gas-phase DEA reaction WOBr3 + e⁻ → WBr3 + O⁻ by CCSD(T)//ωB97X-D3(BJ) (remark: not checked against measurements; some of this molecule's thresholds have a large triples correction) -> thermochemical onset at 0 K 5.71 eV
the gas-phase dissociative electron attachment e⁻ + nPr → CH3CH2CH + H⁻, parent molecule: propyl radical by B2GP-PLYP-D3(BJ)//ωB97X-D3(BJ) (remark: not checked against measurements; a ground state's spin is unsure) -> thermochemical onset at 0 K 4.04 eV
gas-phase ion-pair formation e⁻ + InMe2(vinyl) → InMe2⁺ + C2H3⁻ + e⁻ by PBE0-D3(BJ)//ωB97X-D3(BJ) (remark: not checked against measurements) -> thermochemical onset at 0 K 8.23 eV
gas-phase electron-impact dissociative ionization e + SiH<sub>2</sub>(OH)<sub>2</sub> → SiH<sub>2</sub>(OH)⁺ + OH + 2e by r²SCAN-D4//ωB97X-D3(BJ) (remark: not checked against measurements) -> thermochemical onset at 0 K 12.82 eV
gas-phase ion-pair formation e⁻ + Sb(NMe2)3 → Sb(NMe2)2⁺ + NMe2⁻ + e⁻ by r²SCAN-D4//ωB97X-D3(BJ) (remark: not checked against measurements) -> thermochemical onset at 0 K 7.62 eV
gas-phase dissociative ionization e⁻ + AlMe2(NiPr2) → AlMe2 + NiPr2⁺ (rearranged) + 2 e⁻ by r²SCAN-D4//ωB97X-D3(BJ) (remark: not checked against measurements) -> thermochemical onset at 0 K 8.93 eV
the gas-phase dissociative ionization e⁻ + FeOBr → FeO + Br⁺ + 2 e⁻ by B2GP-PLYP-D3(BJ)//ωB97X-D3(BJ) (remark: not checked against measurements) -> thermochemical onset at 0 K 15.78 eV
gas-phase dissociative ionization e⁻ + nPrNH2 → CH3CH2CHNH2 + H⁺ + 2 e⁻, parent molecule: propylamine by CCSD(T)//ωB97X-D3(BJ) -> thermochemical onset at 0 K 17.51 eV
gas-phase ion-pair formation e⁻ + Ta(OEt)2 → Ta(OEt)⁺ + OEt⁻ + e⁻ by r²SCAN-D4//ωB97X-D3(BJ) (remark: not checked against measurements; a ground state's spin is unsure) -> thermochemical onset at 0 K 10.12 eV
dissociative electron attachment to gas-phase SnFBr<sub>3</sub> yielding Br⁻ and SnFBr<sub>2</sub> by r²SCAN-D4//ωB97X-D3(BJ) (remark: not checked against measurements) -> thermochemical onset at 0 K -0.39 eV
gas-phase electron-impact dissociative ionization TeO + e⁻ → Te⁺ + O + 2e⁻ by CCSD(T)//ωB97X-D3(BJ) (remark: not checked against measurements) -> thermochemical onset at 0 K 12.53 eV
the gas-phase dissociative ionization e⁻ + C6H5Br → Ph⁺ + Br + 2 e⁻, parent molecule: bromobenzene by r²SCAN-D4//ωB97X-D3(BJ) -> thermochemical onset at 0 K 11.62 eV
gas-phase dissociative ionization e⁻ + PPhCl2 → PPhCl⁺ + Cl + 2 e⁻ by ωB97M-V//ωB97X-D3(BJ) (remark: not checked against measurements) -> thermochemical onset at 0 K 10.75 eV
gas-phase electron-impact dissociative ionization e + ZrCl<sub>4</sub>(AsH<sub>3</sub>) → ZrCl<sub>4</sub>⁺ + AsH<sub>3</sub> + 2e by r²SCAN-D4//ωB97X-D3(BJ) (remark: not checked against measurements) -> thermochemical onset at 0 K 11.33 eV
gas-phase electron-impact dissociative ionization CBr + e⁻ → Br⁺ + C + 2e⁻ by ωB97M-V//ωB97X-D3(BJ) (remark: not checked against measurements) -> thermochemical onset at 0 K 15.03 eV
gas-phase dissociative ionization e⁻ + HNEt2 → NEt2⁺ (rearranged) + H + 2 e⁻, parent molecule: diethylamine by CCSD(T)//ωB97X-D3(BJ) -> thermochemical onset at 0 K 9.08 eV
dissociative electron attachment to gas-phase COBr yielding Br⁻ and CO by r²SCAN-D4//ωB97X-D3(BJ) (remark: not checked against measurements) -> thermochemical onset at 0 K -2.99 eV
gas-phase dissociative electron attachment e⁻ + Mo(EtCp)2H2 → Mo(EtCp)2H⁻ + H by B2GP-PLYP-D3(BJ)//ωB97X-D3(BJ) (remark: not checked against measurements) -> thermochemical onset at 0 K 2.04 eV
the gas-phase dissociative electron attachment e⁻ + Hf(SH) → Hf + SH⁻ by B2GP-PLYP-D3(BJ)//ωB97X-D3(BJ) (remark: not checked against measurements; spin-contaminated; an atom's spin-orbit lowering may be too small; the neutral has a lower form) -> thermochemical onset at 0 K 1.62 eV
the gas-phase dissociative electron attachment e⁻ + WCpH2 → WH2 + Cp⁻ by B2GP-PLYP-D3(BJ)//ωB97X-D3(BJ) (remark: not checked against measurements; a ground state's spin is unsure) -> thermochemical onset at 0 K 2.64 eV
gas-phase electron-impact dissociative ionization e + SeO<sub>2</sub> → SeO⁺ + O + 2e by B2GP-PLYP-D3(BJ)//ωB97X-D3(BJ) (remark: not checked against measurements) -> thermochemical onset at 0 K 13.96 eV
electron-impact fragmentation of WH<sub>2</sub>F<sub>2</sub> gas into the cation WH<sub>2</sub>F⁺ and the atomic anion F⁻ by CCSD(T)//ωB97X-D3(BJ) (remark: not checked against measurements; a ground state's spin is unsure) -> thermochemical onset at 0 K 10.94 eV
electron-impact fragmentation of BaI<sub>2</sub> gas into the cation BaI⁺ and the atomic anion I⁻ by ωB97M-V//ωB97X-D3(BJ) (remark: not checked against measurements) -> thermochemical onset at 0 K 5.84 eV
gas-phase electron-impact dissociative ionization e + C<sub>2</sub>HF<sub>3</sub> → C<sub>2</sub>F<sub>3</sub>⁺ + H + 2e, parent molecule: trifluoroethylene by ωB97M-V//ωB97X-D3(BJ) (remark: a ground state's spin is unsure) -> thermochemical onset at 0 K 14.92 eV